Calculated properties

With r2SCAN, we obtain for BiTiSbO6 (P-31c, trigonal) a Bi 6s electron count per atom (filled states) of 1.8, a Bi 6s-band center vs. VBM (occupied states) of -8.47 eV, a Bi 6p electron count per atom (filled states) of 1.2, a Bi 6p-band center vs. VBM (occupied states) of -4.37 eV, a Ti 3d electron count per atom (filled states) of 1.9 and a Ti 3d-band center vs. VBM (occupied states) of -3.81 eV.

Calculations on Gd3Au4Al2 (C2/m, monoclinic) with r2SCAN yield a Gd 5d electron count per atom (filled states) of 2.2, an occupied Gd 5d band centre relative to EF of -2.66 eV, a Gd 4f electron count per atom (filled states) of 7.1, an occupied Gd 4f band centre relative to EF of -5.63 eV, an Au 5d electron count per atom (filled states) of 9.5 and an occupied Au 5d band centre relative to EF of -5.17 eV.

With r²SCAN+rVV10, we obtain for Sm2NBr2Cl (C2/m, monoclinic) a Sm 5d electron count per atom (filled states) of 1.6, a Sm 5d-band center vs. VBM (occupied states) of -2.50 eV, a N 2p electron count per atom (filled states) of 4.1, a N 2p-band center vs. VBM (occupied states) of -1.02 eV, a Br 4p electron count per atom (filled states) of 5.3 and a Br 4p-band center vs. VBM (occupied states) of -2.54 eV.

With r2SCAN, we obtain for CuPd2Se2 (Ibam) a Cu 3d electron count per atom (filled states) of 9.7, an occupied Cu 3d band centre relative to EF of -3.27 eV, a Pd 4d electron count per atom (filled states) of 9.2, an occupied Pd 4d band centre relative to EF of -2.97 eV, a Se 4p electron count per atom (filled states) of 4.4 and an occupied Se 4p band centre relative to EF of -4.58 eV.

Calculations on C24H40CoN2Si2 (P-1) with r²SCAN+rVV10 yield a N 2p electron count per atom (filled states) of 3.1, a N 2p-band center vs. VBM (occupied states) of -5.82 eV, a H 1s electron count per atom (filled states) of 0.6, a H 1s-band center vs. VBM (occupied states) of -6.83 eV, a Co 3d electron count per atom (filled states) of 7.6 and a Co 3d-band center vs. VBM (occupied states) of -2.31 eV.

Calculations on Rb2(AsF6)Br (C2/m, monoclinic) with r2SCAN yield a Rb 4p electron count per atom (filled states) of 6.0, a Rb 4p-band center vs. VBM (occupied states) of -9.18 eV, an As 4s electron count per atom (filled states) of 0.6, an As 4s-band center vs. VBM (occupied states) of -11.59 eV, an As 4p electron count per atom (filled states) of 0.9 and an As 4p-band center vs. VBM (occupied states) of -7.79 eV.

With r²SCAN+rVV10, we obtain for AgOs2F12 (P-1) an Ag 4d electron count per atom (filled states) of 9.6, an occupied Ag 4d band centre relative to EF of -1.84 eV, an Os 5d electron count per atom (filled states) of 4.9, an occupied Os 5d band centre relative to EF of -4.93 eV, a F 2p electron count per atom (filled states) of 5.5 and an occupied F 2p band centre relative to EF of -4.43 eV.

Calculations on CaMnSn (P4/nmm, tetragonal) with r2SCAN yield a Mn 3d electron count per atom (filled states) of 5.5, a Mn 3d-band center vs. VBM (occupied states) of -3.57 eV, a Sn 5s electron count per atom (filled states) of 1.6, a Sn 5s-band center vs. VBM (occupied states) of -7.55 eV, a Sn 5p electron count per atom (filled states) of 4.1 and a Sn 5p-band center vs. VBM (occupied states) of -2.14 eV.

Calculations on MgZrCoNi (F-43m, cubic) with r2SCAN yield a Zr 4d electron count per atom (filled states) of 3.5, an occupied Zr 4d band centre relative to EF of -2.29 eV, a Co 3d electron count per atom (filled states) of 7.9, an occupied Co 3d band centre relative to EF of -2.07 eV, a Ni 3d electron count per atom (filled states) of 8.9 and an occupied Ni 3d band centre relative to EF of -2.11 eV.

Calculations on Y2Pd3Sn5 (Cmc2_1, orthorhombic) with r2SCAN yield a Sn 5p electron count per atom (filled states) of 2.7 and an occupied Sn 5p band centre relative to EF of -3.53 eV.

With r2SCAN, we obtain for Tl2CuAsO4 (P2_1, monoclinic) an As 4s electron count per atom (filled states) of 0.6, an As 4s-band center vs. VBM (occupied states) of -9.58 eV, an As 4p electron count per atom (filled states) of 1.2, an As 4p-band center vs. VBM (occupied states) of -6.10 eV, an O 2p electron count per atom (filled states) of 4.9 and an O 2p-band center vs. VBM (occupied states) of -3.93 eV.

Calculations on Sc4Pd2ZnIn (R-3m, rhombohedral) with r2SCAN yield a Sc 3d electron count per atom (filled states) of 1.8, an occupied Sc 3d band centre relative to EF of -1.95 eV, a Pd 4d electron count per atom (filled states) of 9.3, an occupied Pd 4d band centre relative to EF of -3.47 eV, a Zn 3d electron count per atom (filled states) of 9.9 and an occupied Zn 3d band centre relative to EF of -7.41 eV.

With r²SCAN+rVV10, we obtain for LiBaAs (P-6m2, hexagonal) a Ba 5p electron count per atom (filled states) of 6.0, a Ba 5p-band center vs. VBM (occupied states) of -13.21 eV, an As 4s electron count per atom (filled states) of 1.7, an As 4s-band center vs. VBM (occupied states) of -9.14 eV, an As 4p electron count per atom (filled states) of 4.9 and an As 4p-band center vs. VBM (occupied states) of -1.13 eV.

With r2SCAN, we obtain for La5Ir3In2 (I2_13, cubic) a La 5d electron count per atom (filled states) of 2.1, an occupied La 5d band centre relative to EF of -2.26 eV, a La 4f electron count per atom (filled states) of 0.2, an occupied La 4f band centre relative to EF of -1.89 eV, an Ir 5d electron count per atom (filled states) of 8.0 and an occupied Ir 5d band centre relative to EF of -2.64 eV.

Calculations on Heusler Cu2TiIn with r2SCAN yield an In 5p electron count per atom (filled states) of 3.0 and an occupied In 5p band centre relative to EF of -3.61 eV.

Calculations on Rh3GeB (P4/mbm, tetragonal) with r2SCAN yield a B 2p electron count per atom (filled states) of 2.3 and an occupied B 2p band centre relative to EF of -4.99 eV.

With r2SCAN, we obtain for Sc12Co5In (Immm, orthorhombic) a Sc 3d electron count per atom (filled states) of 1.9, an occupied Sc 3d band centre relative to EF of -1.39 eV, a Co 3d electron count per atom (filled states) of 8.0, an occupied Co 3d band centre relative to EF of -1.87 eV, an In 5s electron count per atom (filled states) of 1.3 and an occupied In 5s band centre relative to EF of -5.75 eV.

Calculations on RbVO2(SO4)·3H2O (P2_1, monoclinic) with r2SCAN yield a Rb 4p electron count per atom (filled states) of 6.0, a Rb 4p-band center vs. VBM (occupied states) of -7.63 eV, a V 3d electron count per atom (filled states) of 2.9, a V 3d-band center vs. VBM (occupied states) of -2.63 eV, a H 1s electron count per atom (filled states) of 0.4 and a H 1s-band center vs. VBM (occupied states) of -6.45 eV.

With r2SCAN, we obtain for ZrIr6Ga5 (Cmmm) a Ga 4p electron count per atom (filled states) of 2.2 and an occupied Ga 4p band centre relative to EF of -4.94 eV.

With r2SCAN, we obtain for Pd5GeBi (P4/mmm) a Pd 4d electron count per atom (filled states) of 9.3, an occupied Pd 4d band centre relative to EF of -3.12 eV, a Ge 4s electron count per atom (filled states) of 1.4, an occupied Ge 4s band centre relative to EF of -9.83 eV, a Ge 4p electron count per atom (filled states) of 2.7 and an occupied Ge 4p band centre relative to EF of -4.23 eV.

With r2SCAN, we obtain for CuCrTiS4 (Ima2, orthorhombic) a S 3p electron count per atom (filled states) of 4.7 and an occupied S 3p band centre relative to EF of -3.75 eV.

Calculations on MgPt2Zn2 (P4/mbm, tetragonal) with r2SCAN yield a Pt 5d electron count per atom (filled states) of 9.4, an occupied Pt 5d band centre relative to EF of -3.44 eV, a Zn 3d electron count per atom (filled states) of 10 and an occupied Zn 3d band centre relative to EF of -7.48 eV.

With r2SCAN, we obtain for Sc3AlC3 (Pmma, orthorhombic) a Sc 3d electron count per atom (filled states) of 1.8, an occupied Sc 3d band centre relative to EF of -2.76 eV, an Al 3p electron count per atom (filled states) of 2.3, an occupied Al 3p band centre relative to EF of -2.82 eV, a C 2p electron count per atom (filled states) of 3.3 and an occupied C 2p band centre relative to EF of -4.09 eV.

With r²SCAN+rVV10, we obtain for Sr2InGeTe5 (Cmc21) a Te 5s electron count per atom (filled states) of 1.8, an occupied Te 5s band centre relative to EF of -10.70 eV, a Te 5p electron count per atom (filled states) of 4.7 and an occupied Te 5p band centre relative to EF of -2.07 eV.